Simulation summary

A Ga atom (bonded to 4 O; to 5 O without the defect; 2.35 Å from the defect) at an O vacancy holding two H (charge +2; as one H on metal and a hydroxyl; the missing O was bonded to 2 In and 2 Ga; nearest metals Ga at 1.9 Å, Ga at 2.4 Å, In at 2.5 Å, In at 3.0 Å and In at 3.4 Å) in amorphous indium gallium zinc oxide with an atomic ratio of In:Ga:Zn = 2:3:1 was studied in r²SCAN (remark: such values missed their lab check; a learned potential made the glass), where its ⁷¹Ga quadrupolar coupling constant C_Q equals 13.3 MHz and its EFG tensor asymmetry equals 0.84.
Within rev-vdW-DF2, Rh(hfac)(CO)2 adsorbed on Rh(111) precovered with 5.7 NH per nm² (1.57 nm² cell, hfac: hexafluoroacetylacetonate) is found to have a maximum C-F bond length within the adsorbate of 1.36 angstrom.
Within optB86b-vdW on r2SCAN geometries, Nb on the Hf site (Nb_Hf) in hafnium carbide (Fm-3m) (remark: not checked against measurements) is found to have a solution energy of Nb relative to bulk Nb and bulk Hf of 0.59 eV.
A surface O atom (bonded to 3 Zn, and to In of the adsorbate; 0.1 Å below the adsorbate-free surface's top heavy atom) beside the adsorbed product of the step O-H* + In(acac)3 → O-In(acac)2* + Hacac on (0001) face of wurtzite-structure ZnO after hydroxylation, carrying 5.6 OH bridges per nm² (adsorbed at an areal density of 0.92/nm²) was studied in HSE06 ΔSCF on r2SCAN+rVV10 geometries (remark: its lab check passed, but had no case like this; the slab has an unscreened polarization field; the slab's own field lowers the top's lines by roughly 0.2 eV against the substrate's; the product may have lower forms), where its O 1s binding energy (referenced to the vacuum level of the adsorbate-free surface, calibrated to one measured line) equals 532.49 eV and its O 1s relative binding energy (substrate line set to zero) equals -0.63 eV.
Within HSE06, the N-vacancy pair (N_O–V_Al) in θ-aluminum oxide (charge -3, spin 1/2, on the Al site with 4 O at a mean 1.77 Å and the O site with 3 Al at a mean 1.83 Å, about Cs symmetry, nucleus: Al with 6 O at 1.84 to 1.97 Å, part of the defect, 3.87 Å from the atom with the most spin) is found to have a quadrupole coupling constant C_Q(²⁷Al) of 5.13 MHz, an asymmetry parameter of the electric-field-gradient (EFG) tensor of 0.70 and a spin-up minus spin-down electron count in the atom's Voronoi cell of 0.000 electrons.
a single Zr adatom on TiN(111) with 1 ML of O occupying the sites of the next N layer was studied in RPBE (remark: the same calculation in r2SCAN+rVV10 missed its lab check on barriers; an idealized termination), where its lowest hopping diffusion barrier equals 1.108 eV.
Within r2SCAN molecular dynamics, one impact of a neutral 50 eV Xe atom on pristine monoclinic HfO2(-111) (normal incidence, impact parameters 0.80 Å to O (1.2 Å deep) and 1.59 Å to Hf (1.2 Å deep), slab at 0 K, depth measured from the topmost host atom, positive inward) (remark: one trajectory, not a mean) is found to have a potential energy change at 1.3 fs of -0.05 eV, a potential energy change at 8.9 fs of -0.08 eV, a potential energy change at 16.5 fs of 0.04 eV, a potential energy change at 24.1 fs of 1.07 eV, a potential energy change at 31.8 fs of 5.50 eV and a potential energy change at 40.4 fs of 15.29 eV.
Within PBEsol, germanium at the coincidence-lattice interface between the (110) face of Mo and the (001) face of TiN (one solute per 0.84 nm² of interface, lattice-matched at 12:10 surface cells with a 26.2° twist, mismatch strain of -1.9% and -4.1% taken up by TiN) (remark: not checked against measurements; an idealized interface, with no sites tried inside the TiN) is found to have a minimum segregation energy over all sites, relative to a substitutional site in bulk Mo (negative if bound) of -1.13 eV.
Within r2SCAN on HSE06 geometries, the P-P pair (P_C–P_Si) in 4H-silicon carbide (P63mc) (4H host, C-sublattice h site and Si-sublattice k site, +1 charge state, spin-1/2, near-Cs symmetry) (remark: this charge is never the stable one) is found to have a net spin magnetization summed over all C sites of 0.27 electrons, a net spin magnetization summed over all P sites of 0.35 electrons and a net spin magnetization summed over all Si sites of 0.38 electrons.
Within HSE06 on r2SCAN geometries, an O atom (bonded to 1 In and 3 Zn; 3.05 Å from the defect) at interstitial H (charge -1; as a hydroxyl; nearest metals Zn at 2.4 Å, Zn at 2.4 Å, Zn at 2.6 Å, Zn at 2.8 Å and In at 2.9 Å) in indium zinc oxide (amorphous, 1 In per 5 Zn) (remark: such values missed their lab check; a learned potential made the glass; it may ionize in a larger cell; metals trap two of the electrons, and in HSE06 such forms are almost never as stable as charge +1) is found to have a ¹⁷O quadrupolar coupling constant C_Q of -3.63 MHz.
Within PBEsol on HSE06 geometries, the Ca-Fe pair (Ca_Ga–Fe_Ga) in gallium nitride (charge 0, spin 2, about Cs symmetry, nucleus: Ga with 4 N at 1.92 to 1.96 Å, 3.25 Å from the atom with the most spin, mean of 2 alike) (remark: the sign means little, as η is near 1) is found to have an e²qQ/h for ⁶⁹Ga of 13.6 MHz.
Within harmonic transition-state theory on rev-vdW-DF2, the reaction Ru(acac)3* → Ru(CH3C(O)CC(CH3)O)(acac)2* + H* on Al-terminated RuAl(100) precovered with 1.9 CH3CH(CH2)CH3 per nm² (1.61 nm² cell, acac: acetylacetonate) (remark: this method missed its lab check on clean surfaces' barriers; may be too fast, as any rise to the separated fragments isn't counted) is found to have a log10 k_fwd (s⁻¹) at 200 °C of -9.0, a log10 k_fwd (s⁻¹) at 300 °C of -5.1 and a log10 k_fwd (s⁻¹) at 400 °C of -2.3.
Within PBEsol ΔSCF on HSE06 geometries, a Si atom (bonded to 4 O at 1.62 to 1.66 Å; 2.7 Å from the defect's centre; 4.4 Å into the amorphous SiO2 from the interface) at an O vacancy (charge +2; 6.2 Å into the amorphous SiO2 from the interface) in a stack of monoclinic HfO2(001) on amorphous SiO2 (remark: atoms' shifts narrowly missed their lab check; one small model of the interface; includes a wider rearrangement of the stack; atoms move off their sites; the frozen core made Si's shifts 12% too large in test molecules; not converged with the cell's size) is found to have a defect-induced shift in the Si 2p binding energy of the same atom of 0.75 eV and a Si 2p ΔBE, initial-state part (with defect minus without, same atom) of 0.82 eV.
Within r2SCAN molecular dynamics, a recoiling In atom in InGaAs2 (CuAu-ordered zinc blende structure, bonded to 4 As, 144-atom cell at 0 K, kicked along [-0.48 -0.73 1], 14° from pointing at a bonded neighbour, on a line that passes 0.6 Å from the As atom 2.5 Å ahead) (remark: not checked against measurements; from the kinematics of one head-on collision with a free atom) is found to have a kinematic threshold energy E_th of incident Xe ions for any lasting lattice damage of 10.4 eV and a threshold electron energy for any lasting knock-on damage of 393 keV.
Within HSE06, a near-interface Ga dangling bond (3 × N back bonds) with OH added, Si3N4 on polar GaN faces (interface 1 (Si3N4 on Ga-polar GaN(0001)), 0.6 Å into the GaN) (remark: one site in one model; the site was built around H, so may be tight; a lower structure may be missing; its depth differs with its charge; not checked against measurements) is found to have an OH binding energy (positive = bound) vs. the free radical, charge state 0 before and after of 4.33 eV, an OH dissociation energy to the free OH radical, Fermi level at the valence-band edge of GaN of 1.77 eV, a passivation energy relative to a free OH radical (positive for binding), mid-gap Fermi level in GaN of 3.37 eV and an E_b (positive = bound) vs. free OH radical, E_F = E_CBM of GaN of 4.23 eV.
Within HSE06, the N-Si pair (N_O–Si_Zr) in monoclinic zirconium dioxide (P21/c) (most stable geometry for each charge state) (remark: not checked against measurements) is found to have a minimum eigenvalue of the elastic dipole tensor P(q = +3), electron chemical potential at the VBM (positive for a defect that expands the host) of -6.8 eV, an elastic dipole tensor, middle principal component, q = +3, E_F at VBM, positive if the defect expands the lattice of 0.1 eV and a largest elastic dipole eigenvalue at charge +3, Fermi energy at the valence-band maximum (positive if the lattice expands) of 1.8 eV.